Computed values

Ta4Rh5 in I4/mmm | DFT (r2SCAN) | lightness (L*): 80 | CIE a*: 0.00 | b* (CIELAB color): 0.00 | C* (CIELAB color): 1
SrPdAl2 in Cmcm | DFT (r2SCAN) | absorptive part of the interband relative permittivity at 0.5 eV: 45 | absorptive part of the interband relative permittivity at 0.75 eV: 53 | absorptive part of the interband relative permittivity at 1 eV: 28 | absorptive part of the interband relative permittivity at 1.25 eV: 18 | absorptive part of the interband relative permittivity at 1.5 eV: 14 | absorptive part of the interband relative permittivity at 2 eV: 8.4
ZnInAlSe4 in I-4 | r²SCAN+rVV10 shifted to the HSE06 gap | calculated absorption edge offset above Eg: 0.04 eV | direct absorption onset at α = 10 μm⁻¹: 3.38 eV | 589 nm absorption coefficient due to k-conserving transitions: 0.00 per μm | ideal solar cell efficiency η (thickness L = 0.5 μm, direct absorption): 11.9 %
LaY2C6 in C2/m | DFT (r2SCAN) | absorptive part of the interband relative permittivity at 0.5 eV: 18 | absorptive part of the interband relative permittivity at 0.75 eV: 6.2 | absorptive part of the interband relative permittivity at 1 eV: 2.9 | absorptive part of the interband relative permittivity at 1.25 eV: 1.6 | absorptive part of the interband relative permittivity at 1.5 eV: 1.0 | absorptive part of the interband relative permittivity at 2 eV: 0.63